Within hybrid DFT (HSE06), the Si–La complex (Si_Zr–La_Zr) in baddeleyite (zirconia) (charge 0, spin 1/2, about C1 symmetry, nucleus: Zr with 7 O at 2.06 to 2.28 Å, 2.19 Å from the atom with the most spin) (remark: a lower, rearranged state exists) is found to have a quadrupole coupling eQVzz/h of ⁹¹Zr of 12.5 MHz, a field-gradient asymmetry η of 0.86, a net spin on the atom (in its Voronoi cell) of -0.002 electrons, a net s spin on the atom (in its PAW sphere) of -0.001 electrons and a net d spin on the atom (in its PAW sphere) of -0.003 electrons.